{"formula": "Nb6VCu", "sg": "I4/mmm", "xc": "DFT-r2SCAN", "logarithmic volume derivative of the magnetic moment": 3.68, "bulk modulus under hydrostatic loading [GPa]": 168}
{"formula": "Ru2InSr6O12", "sg": "C2/m, no. 12", "xc": "DFT-r2SCAN", "logarithmic volume derivative of the magnetic moment": 0.08, "bulk modulus under hydrostatic loading [GPa]": 123}
{"formula": "AuAg2F6", "sg": "P2_1/c, no. 14", "xc": "DFT-r2SCAN", "logarithmic volume derivative of the magnetic moment": 0.00, "bulk modulus under hydrostatic loading [GPa]": 22.1}
{"formula": "Fe15Mn2Sm2", "sg": "R-3m, no. 166", "xc": "DFT-r2SCAN", "remark": "4f moments left out", "logarithmic volume derivative of the magnetic moment": 0.60, "bulk modulus under hydrostatic loading [GPa]": 126}